Computed values

Task: estimate the DFT-PBEsol result for a neutral V_Ga center in In5GaP5As (P3m1) (48-site supercell).
Answer: total spin magnetic moment of the cell 0.998 μB and largest local magnetic moment (spin contribution) 0.117 μB

Task: estimate the DFT-r2SCAN result for HfSnS4 (Imma).
Answer: ρ 5.019 g/cm3, average nearest-neighbour interatomic distance 2.550 Å, a-axis lattice constant 7.295 Å, lattice parameter b 7.346 Å, c lattice constant 10.51 Å and mean nearest-neighbour (NN) distance of hafnium for a coordination number of 6 2.556 Å